Calculated properties

IrMo₂Ni (Cmmm) was studied in MACE-MPA-0 (machine-learned potential), where its shear modulus (Hill average) equals 125.9 GPa, its Young's modulus (Hill average) equals 330.1 GPa, its Poisson's ratio (Hill average) equals 0.311, its longitudinal speed of sound in a polycrystal equals 5.938 km/s, its transverse speed of sound in a polycrystal equals 3.111 km/s and its elastic Debye temperature equals 428.6 K.
Au₂HgS₃SiTe (Cm) was studied in MACE-MPA-0 (machine-learned potential), where its shear modulus (Hill average) equals 5.84 GPa, its Young's modulus (Hill average) equals 15.43 GPa, its Poisson's ratio (Hill average) equals 0.322, its longitudinal speed of sound in a polycrystal equals 1.852 km/s, its transverse speed of sound in a polycrystal equals 0.949 km/s and its elastic Debye temperature equals 105.4 K.
HgGaSe2 (R-3m) was studied in PET-OMAD-S (machine-learned potential), where its shear modulus (Hill average) equals 23.06 GPa, its Young's modulus (Hill average) equals 61.97 GPa, its elastic constant C11 equals 99.68 GPa, its elastic constant C12 equals 49.25 GPa, its elastic constant C13 equals 49.79 GPa and its elastic constant C33 equals 98.62 GPa.
Within SevenNet-l3i5 (machine-learned potential), BaCuPtZn (R3m) is found to have a shear modulus (Hill average) of 16.98 GPa, a Young's modulus (Hill average) of 46.30 GPa, an elastic constant C11 of 118.6 GPa, an elastic constant C12 of 61.54 GPa, an elastic constant C13 of 21.85 GPa and an elastic constant C33 of 82.12 GPa.
Cd₂HgTe₆Zn₃ (P3m1) was studied in PET-MAD-S 1.6 (machine-learned potential), where its shear modulus (Hill average) equals 18.06 GPa, its Young's modulus (Hill average) equals 47.38 GPa, its elastic constant C11 equals 68.17 GPa, its elastic constant C12 equals 28.38 GPa, its elastic constant C13 equals 26.01 GPa and its elastic constant C33 equals 80.87 GPa.
Pb₃Si₅ (I4̄2m) was studied in HSE06, where its shear modulus (Hill average) equals 40.48 GPa, its Young's modulus (Hill average) equals 98.99 GPa, its elastic constant C11 equals 98.35 GPa, its elastic constant C12 equals 39.49 GPa, its elastic constant C13 equals 40.48 GPa and its elastic constant C33 equals 97.85 GPa.
Within PET-OMat-S (machine-learned potential), Ti3Ni2Ga (P4/mmm) is found to have a shear modulus (Hill average) of 40.30 GPa, a Young's modulus (Hill average) of 109.5 GPa, an elastic constant C11 of 152.5 GPa, an elastic constant C12 of 108.5 GPa, an elastic constant C13 of 119.0 GPa and an elastic constant C33 of 170.9 GPa.
Within MACE-MPA-0 (machine-learned potential), Fe₂Y₃Zn (P4/mmm) (remark: doubtful: it relaxed to a cell whose proportions differ from the given one's by over 8%) is found to have a shear modulus (Hill average) of 32.52 GPa, a Young's modulus (Hill average) of 79.68 GPa, an elastic constant C11 of 94.24 GPa, an elastic constant C12 of 18.46 GPa, an elastic constant C13 of 29.73 GPa and an elastic constant C33 of 90.65 GPa.
Fe₃GaSi₂ (P6/mmm) was studied in MACE-MPA-0 (machine-learned potential), where its shear modulus (Hill average) equals 78.03 GPa, its Young's modulus (Hill average) equals 196.6 GPa, its elastic constant C11 equals 260.1 GPa, its elastic constant C12 equals 108.2 GPa, its elastic constant C13 equals 72.85 GPa and its elastic constant C33 equals 212.2 GPa.
As₅Ga₄In (I4̄m2) was studied in PBEsol, where its shear modulus (Hill average) equals 38.47 GPa, its Young's modulus (Hill average) equals 96.58 GPa, its elastic constant C11 equals 124.0 GPa, its elastic constant C12 equals 24.46 GPa, its elastic constant C13 equals 48.16 GPa and its elastic constant C33 equals 102.5 GPa.
RhTi₃ (Cmcm) was studied in PET-OMAD-S (machine-learned potential), where its shear modulus (Hill average) equals 50.93 GPa, its Young's modulus (Hill average) equals 136.2 GPa, its Poisson's ratio (Hill average) equals 0.338, its longitudinal speed of sound in a polycrystal equals 5.542 km/s, its transverse speed of sound in a polycrystal equals 2.745 km/s and its elastic Debye temperature equals 370.8 K.
As₄CdIn₂Si (I4̄2m) was studied in PET-OMAD-S (machine-learned potential), where its shear modulus (Hill average) equals 27.17 GPa, its Young's modulus (Hill average) equals 70.46 GPa, its elastic constant C11 equals 83.59 GPa, its elastic constant C12 equals 46.78 GPa, its elastic constant C13 equals 45.63 GPa and its elastic constant C33 equals 77.17 GPa.
AlCl₂CrO₂ (Pmm2) was studied in rVV10, where its shear modulus (Hill average) equals 34.29 GPa, its Young's modulus (Hill average) equals 84.02 GPa, its largest spin moment on one atom equals 2.509 μB and its Poisson's ratio (Hill average) equals 0.225.
AgCu₃LuMg (R3m) was studied in PET-OMAD-S (machine-learned potential), where its shear modulus (Hill average) equals 44.49 GPa, its Young's modulus (Hill average) equals 116.1 GPa, its elastic constant C11 equals 163.0 GPa, its elastic constant C12 equals 65.65 GPa, its elastic constant C13 equals 67.91 GPa and its elastic constant C33 equals 164.8 GPa.
Within vdW-DF2, BaCaO₆RaS (F4̄3m) is found to have a shear modulus (Hill average) of 63.16 GPa, a Young's modulus (Hill average) of 158.1 GPa, an elastic constant C11 of 174.1 GPa, an elastic constant C12 of 71.99 GPa and an elastic constant C44 of 72.80 GPa.
Within MACE-MPA-0+D3(BJ) (machine-learned potential), Ga₂S₄Se (C2/m) is found to have a shear modulus (Hill average) of 15.09 GPa, a Young's modulus (Hill average) of 38.30 GPa, a highest zone-centre vibration of the computed cell of 368.4 cm⁻¹ and a Poisson's ratio (Hill average) of 0.269.
CoRuScZr (F4̄3m) was studied in PET-OMat-S (machine-learned potential), where its shear modulus (Hill average) equals 60.98 GPa, its Young's modulus (Hill average) equals 160.3 GPa, its elastic constant C11 equals 234.7 GPa, its elastic constant C12 equals 98.65 GPa, its elastic constant C44 equals 56.70 GPa and its Poisson's ratio (Hill average) equals 0.314.
Ag₂La₂SSe₅Sr₂ (C2/m) was studied in PET-OMAD-S (machine-learned potential), where its shear modulus (Hill average) equals 17.35 GPa, its Young's modulus (Hill average) equals 45.32 GPa, its highest zone-centre vibration of the computed cell equals 236.4 cm⁻¹, its energy of mixing from SrLaAgSe3 and SrLaAgS3 in the C2/m structure equals 6.886 meV/atom, its Poisson's ratio (Hill average) equals 0.306 and its longitudinal speed of sound in a polycrystal equals 3.309 km/s.
Ga2AlN3 (P-3m1) was studied in PET-MAD-S 1.6 (machine-learned potential), where its shear modulus (Hill average) equals 165.5 GPa, its Young's modulus (Hill average) equals 408.3 GPa, its elastic constant C11 equals 538.3 GPa, its elastic constant C12 equals 141.8 GPa, its elastic constant C13 equals 86.71 GPa and its elastic constant C33 equals 590.7 GPa.
Pb₄S₂SeTe (Cmmm) was studied in MACE-MPA-0 (machine-learned potential), where its shear modulus (Hill average) equals 21.94 GPa, its Young's modulus (Hill average) equals 56.35 GPa, its highest zone-centre vibration of the computed cell equals 172.3 cm⁻¹, its Poisson's ratio (Hill average) equals 0.284, its longitudinal speed of sound in a polycrystal equals 3.106 km/s and its transverse speed of sound in a polycrystal equals 1.705 km/s.
PbSn₃Te₄ (Cmmm) was studied in PBEsol, where its shear modulus (Hill average) equals 28.64 GPa, its Young's modulus (Hill average) equals 71.23 GPa, its Poisson's ratio (Hill average) equals 0.243, its longitudinal speed of sound in a polycrystal equals 3.465 km/s, its transverse speed of sound in a polycrystal equals 2.018 km/s and its elastic Debye temperature equals 210.6 K.
Within EAM (force field), WTa2Pt (P4/mmm) (remark: doubtful: it relaxed to a cell whose proportions differ from the given one's by over 8%) is found to have a shear modulus (Hill average) of 70.52 GPa, a Young's modulus (Hill average) of 190.0 GPa, an elastic constant C11 of 334.3 GPa, an elastic constant C12 of 131.2 GPa, an elastic constant C13 of 170.1 GPa and an elastic constant C33 of 254.1 GPa.
Hf2TiV6Mn3 (Immm) was studied in PET-OMat-S (machine-learned potential), where its shear modulus (Hill average) equals 61.32 GPa, its Young's modulus (Hill average) equals 164.1 GPa, its highest zone-centre vibration of the computed cell equals 291.9 cm⁻¹, its energy of mixing from TiV2Mn and HfV2Mn in the Immm structure equals 3.585 meV/atom, its Poisson's ratio (Hill average) equals 0.338 and its longitudinal speed of sound in a polycrystal equals 5.439 km/s.
Al₄As₄GaN (I4̄) was studied in GFN1-xTB (tight binding), where its shear modulus (Hill average) equals 32.83 GPa, its Young's modulus (Hill average) equals 85.12 GPa, its elastic constant C11 equals 107.4 GPa, its elastic constant C12 equals 47.35 GPa, its elastic constant C13 equals 54.93 GPa and its elastic constant C33 equals 97.54 GPa.
Within PET-OMat-S (machine-learned potential), Ir₃MoTi₄ (I4/mmm) is found to have a shear modulus (Hill average) of 84.89 GPa, a Young's modulus (Hill average) of 224.4 GPa, an elastic constant C11 of 330.0 GPa, an elastic constant C12 of 142.2 GPa, an elastic constant C13 of 148.4 GPa and an elastic constant C33 of 348.8 GPa.
B₂GaSTi₄ (P6̄m2) was studied in MACE-MPA-0 (machine-learned potential), where its shear modulus (Hill average) equals 81.43 GPa, its Young's modulus (Hill average) equals 203.1 GPa, its elastic constant C11 equals 219.3 GPa, its elastic constant C12 equals 74.73 GPa, its elastic constant C13 equals 92.95 GPa and its elastic constant C33 equals 251.2 GPa.
Within PET-MAD-S 1.6 (machine-learned potential), SnCd4Se2Te3 (R3m) is found to have a shear modulus (Hill average) of 24.06 GPa, a Young's modulus (Hill average) of 62.58 GPa, a Poisson's ratio (Hill average) of 0.300, a longitudinal speed of sound in a polycrystal of 3.497 km/s, a transverse speed of sound in a polycrystal of 1.869 km/s and an elastic Debye temperature of 207.8 K.
Cd₃Hg₃Se₂Te₄ (Cm) was studied in PBEsol, where its shear modulus (Hill average) equals 13.59 GPa, its Young's modulus (Hill average) equals 36.95 GPa, its Poisson's ratio (Hill average) equals 0.359, its longitudinal speed of sound in a polycrystal equals 2.998 km/s, its transverse speed of sound in a polycrystal equals 1.404 km/s and its elastic Debye temperature equals 147.8 K.
CuInSTe (I2₁2₁2₁) was studied in MACE-MPA-0+D3(BJ) (machine-learned potential), where its shear modulus (Hill average) equals 16.99 GPa, its Young's modulus (Hill average) equals 46.34 GPa, its Poisson's ratio (Hill average) equals 0.364, its longitudinal speed of sound in a polycrystal equals 3.784 km/s, its transverse speed of sound in a polycrystal equals 1.750 km/s and its elastic Debye temperature equals 199.9 K.
Within PET-OMat-S (machine-learned potential), AgGa₅S₄Se₄ (P4̄2m) is found to have a shear modulus (Hill average) of 15.50 GPa, a Young's modulus (Hill average) of 39.69 GPa, an elastic constant C11 of 56.09 GPa, an elastic constant C12 of 34.85 GPa, an elastic constant C13 of 19.78 GPa and an elastic constant C33 of 31.14 GPa.
Within MACE-MPA-0 (machine-learned potential), NbWMo2 (P4/mmm) is found to have a shear modulus (Hill average) of 118.3 GPa, a Young's modulus (Hill average) of 313.5 GPa, an elastic constant C11 of 444.9 GPa, an elastic constant C12 of 269.5 GPa, an elastic constant C13 of 180.3 GPa and an elastic constant C33 of 539.3 GPa.
IrLiTe₂ (P3̄m1) was studied in LDA, where its shear modulus (Hill average) equals 41.20 GPa, its Young's modulus (Hill average) equals 101.0 GPa, its elastic constant C11 equals 167.6 GPa, its elastic constant C12 equals 59.10 GPa, its elastic constant C13 equals 36.85 GPa and its elastic constant C33 equals 52.47 GPa.